{"compound": "Cd3ZnSe4", "space_group": "P-43m", "method": "AMSET without the carriers' screening of phonons (r2SCAN's bands fitted to HSE06's, with spin-orbit coupling)", "relative contribution of polar optical phonons to hole scattering in the pure crystal at 900 K [%]": 93, "ratio of the maximum p-type power factor along the best axis to the worst-axis power factor at the same carrier concentration (AMSET, 900 K)": 1.0, "maximum p-type power factor along the best axis at 900 K from AMSET [μW/(cm K²)]": 14.2, "AMSET electrical conductivity at 900 K for a hole concentration of 10¹⁹ cm⁻³ [S/cm]": 10, "μh (p = 10¹⁹ cm⁻³, 900 K, AMSET) [cm²/(V s)]": 6}
{"compound": "rutile germanium(IV) oxide", "method": "AMSET without the carriers' screening of phonons (r2SCAN's bands fitted to HSE06's, with spin-orbit coupling)", "relative contribution of polar optical phonons to hole scattering in the pure crystal at 900 K [%]": 100, "ratio of the maximum p-type power factor along the best axis to the worst-axis power factor at the same carrier concentration (AMSET, 900 K)": 1.0, "maximum p-type power factor along the best axis at 900 K from AMSET [μW/(cm K²)]": 2.4, "AMSET electrical conductivity at 900 K for a hole concentration of 10¹⁹ cm⁻³ [S/cm]": 3, "μh (p = 10¹⁹ cm⁻³, 900 K, AMSET) [cm²/(V s)]": 2}
{"compound": "Na2PtC2", "space_group": "P-3m1", "method": "AMSET without the carriers' screening of phonons (r2SCAN's bands fitted to HSE06's, with spin-orbit coupling)", "relative contribution of polar optical phonons to hole scattering in the pure crystal at 900 K [%]": 90, "ratio of the maximum p-type power factor along the best axis to the worst-axis power factor at the same carrier concentration (AMSET, 900 K)": 369.1, "maximum p-type power factor along the best axis at 900 K from AMSET [μW/(cm K²)]": 126.1, "AMSET electrical conductivity at 900 K for a hole concentration of 10¹⁹ cm⁻³ [S/cm]": 23, "μh (p = 10¹⁹ cm⁻³, 900 K, AMSET) [cm²/(V s)]": 10}
{"compound": "AlCu2InS3Se", "space_group": "P1", "method": "AMSET without the carriers' screening of phonons (r2SCAN's bands fitted to HSE06's, with spin-orbit coupling)", "relative contribution of polar optical phonons to hole scattering in the pure crystal at 900 K [%]": 95, "ratio of the maximum p-type power factor along the best axis to the worst-axis power factor at the same carrier concentration (AMSET, 900 K)": 1.1, "maximum p-type power factor along the best axis at 900 K from AMSET [μW/(cm K²)]": 21.1, "AMSET electrical conductivity at 900 K for a hole concentration of 10¹⁹ cm⁻³ [S/cm]": 8, "μh (p = 10¹⁹ cm⁻³, 900 K, AMSET) [cm²/(V s)]": 5}
{"compound": "GeSiO3", "space_group": "R-3", "method": "AMSET without the carriers' screening of phonons (r2SCAN's bands fitted to HSE06's, with spin-orbit coupling)", "relative contribution of polar optical phonons to hole scattering in the pure crystal at 900 K [%]": 97, "ratio of the maximum p-type power factor along the best axis to the worst-axis power factor at the same carrier concentration (AMSET, 900 K)": 1.1, "maximum p-type power factor along the best axis at 900 K from AMSET [μW/(cm K²)]": 2.7, "AMSET electrical conductivity at 900 K for a hole concentration of 10¹⁹ cm⁻³ [S/cm]": 12, "μh (p = 10¹⁹ cm⁻³, 900 K, AMSET) [cm²/(V s)]": 7}
{"compound": "scheelite-type barium tungsten oxide", "space_group": "I4_1/a", "method": "AMSET without the carriers' screening of phonons (r2SCAN's bands fitted to HSE06's, with spin-orbit coupling)", "relative contribution of polar optical phonons to hole scattering in the pure crystal at 900 K [%]": 99, "ratio of the maximum p-type power factor along the best axis to the worst-axis power factor at the same carrier concentration (AMSET, 900 K)": 1.6, "maximum p-type power factor along the best axis at 900 K from AMSET [μW/(cm K²)]": 1.4, "AMSET electrical conductivity at 900 K for a hole concentration of 10¹⁹ cm⁻³ [S/cm]": 0.00, "μh (p = 10¹⁹ cm⁻³, 900 K, AMSET) [cm²/(V s)]": 0.0}
{"compound": "BaS3Sn2", "space_group": "P2_1/m", "method": "AMSET without the carriers' screening of phonons (r2SCAN's bands fitted to HSE06's, with spin-orbit coupling)", "relative contribution of polar optical phonons to hole scattering in the pure crystal at 900 K [%]": 99, "ratio of the maximum p-type power factor along the best axis to the worst-axis power factor at the same carrier concentration (AMSET, 900 K)": 2.5, "maximum p-type power factor along the best axis at 900 K from AMSET [μW/(cm K²)]": 2.8, "AMSET electrical conductivity at 900 K for a hole concentration of 10¹⁹ cm⁻³ [S/cm]": 6, "μh (p = 10¹⁹ cm⁻³, 900 K, AMSET) [cm²/(V s)]": 4}
{"compound": "CdGe2P4Zn", "space_group": "I-4", "method": "AMSET without the carriers' screening of phonons (r2SCAN's bands fitted to HSE06's, with spin-orbit coupling)", "relative contribution of polar optical phonons to hole scattering in the pure crystal at 900 K [%]": 86, "ratio of the maximum p-type power factor along the best axis to the worst-axis power factor at the same carrier concentration (AMSET, 900 K)": 1.0, "maximum p-type power factor along the best axis at 900 K from AMSET [μW/(cm K²)]": 59.0, "AMSET electrical conductivity at 900 K for a hole concentration of 10¹⁹ cm⁻³ [S/cm]": 57, "μh (p = 10¹⁹ cm⁻³, 900 K, AMSET) [cm²/(V s)]": 36}
{"compound": "BiIn3S6", "space_group": "P2_1/m", "method": "AMSET without the carriers' screening of phonons (r2SCAN's bands fitted to HSE06's, with spin-orbit coupling)", "relative contribution of polar optical phonons to hole scattering in the pure crystal at 900 K [%]": 97, "ratio of the maximum p-type power factor along the best axis to the worst-axis power factor at the same carrier concentration (AMSET, 900 K)": 12.3, "maximum p-type power factor along the best axis at 900 K from AMSET [μW/(cm K²)]": 3.9, "AMSET electrical conductivity at 900 K for a hole concentration of 10¹⁹ cm⁻³ [S/cm]": 1, "μh (p = 10¹⁹ cm⁻³, 900 K, AMSET) [cm²/(V s)]": 0.0}
{"compound": "OSe3Te", "space_group": "P1", "method": "AMSET without the carriers' screening of phonons (r2SCAN's bands fitted to HSE06's, with spin-orbit coupling)", "relative contribution of polar optical phonons to hole scattering in the pure crystal at 900 K [%]": 82, "ratio of the maximum p-type power factor along the best axis to the worst-axis power factor at the same carrier concentration (AMSET, 900 K)": 4.0, "maximum p-type power factor along the best axis at 900 K from AMSET [μW/(cm K²)]": 5.0, "AMSET electrical conductivity at 900 K for a hole concentration of 10¹⁹ cm⁻³ [S/cm]": 4, "μh (p = 10¹⁹ cm⁻³, 900 K, AMSET) [cm²/(V s)]": 3}
{"compound": "orthorhombic MgSiN2", "space_group": "Pna21", "method": "AMSET without the carriers' screening of phonons (r2SCAN's bands fitted to HSE06's, with spin-orbit coupling)", "relative contribution of polar optical phonons to hole scattering in the pure crystal at 900 K [%]": 86, "ratio of the maximum p-type power factor along the best axis to the worst-axis power factor at the same carrier concentration (AMSET, 900 K)": 4.0, "maximum p-type power factor along the best axis at 900 K from AMSET [μW/(cm K²)]": 10.5, "AMSET electrical conductivity at 900 K for a hole concentration of 10¹⁹ cm⁻³ [S/cm]": 3, "μh (p = 10¹⁹ cm⁻³, 900 K, AMSET) [cm²/(V s)]": 2}
{"compound": "PRbSe3", "space_group": "P3_121", "method": "AMSET without the carriers' screening of phonons (r2SCAN's bands fitted to HSE06's, with spin-orbit coupling)", "relative contribution of polar optical phonons to hole scattering in the pure crystal at 900 K [%]": 97, "ratio of the maximum p-type power factor along the best axis to the worst-axis power factor at the same carrier concentration (AMSET, 900 K)": 10.2, "maximum p-type power factor along the best axis at 900 K from AMSET [μW/(cm K²)]": 3.2, "AMSET electrical conductivity at 900 K for a hole concentration of 10¹⁹ cm⁻³ [S/cm]": 1, "μh (p = 10¹⁹ cm⁻³, 900 K, AMSET) [cm²/(V s)]": 1}